DFT results

Calculations on W3VCrN5 (R3m) (at 1.5 gigapascals) with r2SCAN (remark: not the ground state) yield a density of states within about 0.2 eV of the Fermi level of 0.496 states/eV per atom, a spin polarisation near the Fermi level of 34.52 % and a largest spin moment on one atom of 2.792 μB.

With BEEF-vdW, we obtain for Nd2MnReSn2 (P-4m2) a density of states within about 0.2 eV of the Fermi level of 1.540 states/eV per atom, a spin polarisation near the Fermi level of 49.98 % and a largest spin moment on one atom of 3.165 μB.

With LDA, we obtain for Ti4FeAl5 (P4/mmm) a density of states within about 0.2 eV of the Fermi level of 0.925 states/eV per atom.

Calculations on Sc5BiSe4 (Immm) with HSE06 yield a density of states within about 0.2 eV of the Fermi level of 0.463 states/eV per atom.

Calculations on In3Te4 (R-3m) (+3% axial strain in the [0001] direction) with vdW-DF yield a density of states within about 0.2 eV of the Fermi level of 0.200 states/eV per atom.

Calculations on MoSi3C4 (Amm2) (at 6 gigapascals) with HSE06 yield a density of states within about 0.2 eV of the Fermi level of 0.108 states/eV per atom.

With MS-PBEl, we obtain for MoRu8 (I4/mmm) a density of states within about 0.2 eV of the Fermi level of 1.061 states/eV per atom.

With r2SCAN, we obtain for Hf2InTe4 (P2/m) (+2% axial strain in the [010] direction) a density of states within about 0.2 eV of the Fermi level of 0.407 states/eV per atom, an energy relative to the unstrained cell of 2.644 meV/atom and a uniaxial stress, positive in tension of 1.188 GPa.